First-principles data

compound & space group & system & functional & remark & result \\
\hline
TiNbO4 & Cmmm & - & DFT (PBE) & - & distance from O to its farthest first-shell neighbor 2.043 Å \\
Ga8P5As3 & Pm, monoclinic & +1.5% (100) biaxial strain & PET-OMat-S (machine-learned potential) & - & elastic strain energy 4.618 meV atom⁻¹; ⟨σ_∥⟩ (tension positive) 2.191 GPa \\
Mo2W2ZrHf & Imm2, orthorhombic & - & WC & - & mean density of states in a window of roughly ±0.2 eV centred on E_F 0.490 states/eV per atom \\
Ga2AlAs2Sb & P3m1 & - & DFT (PBE) & without LO-TO splitting & ω_max(Γ) 342 cm-1 \\
Ta6C5 & C2/m & on the lattice of Mo6C5 & r2SCAN meta-GGA & - & mean density of states in a window of roughly ±0.4 eV centred on E_F 0.283 states/eV per atom \\
Si2GeO6 & C222, orthorhombic & +2% uniaxial deformation along [100] & rigid-ion Morse (force field) & - & elastic strain energy 2.194 meV atom⁻¹; applied uniaxial stress (σ > 0 for tension) 2.381 GPa \\
TiWO4 & Cmmm, orthorhombic & -2% (010) biaxial strain & revPBE & - & density of states at the Fermi level 0.600 states/eV per atom; elastic strain energy 16.52 meV atom⁻¹; ⟨σ_∥⟩ (tension positive) -13.00 GPa \\
Cs5NaSe3 & P-62m & - & DFT (PBE) & - & cell volume per atom 48.1 Å³ per atom \\